{"formula": "InGaZnO4 in the amorphous state", "case": "Ga atom (bonded to 5 O; 3.37 Å from the defect) at an O vacancy holding two H (charge +2; as one H on metal and a hydroxyl; the missing O was bonded to 3 In and 1 Zn; nearest metals In at 2.0 Å, In at 2.3 Å, In at 2.4 Å, Zn at 2.4 Å and Zn at 3.0 Å)", "xc": "DFT-r2SCAN", "remark": "not checked against measurements; a learned potential made the glass; without the cell's charged background, about 0.2 eV higher per unit of positive charge; with the core hole its sign may differ", "initial-state gallium 1s core-electron binding energy minus its mean value in the film without defects [eV]": 0.57, "initial-state chemical shift of the Ga 1s XPS binding energy from the same atom's defect-free value [eV]": 0.28}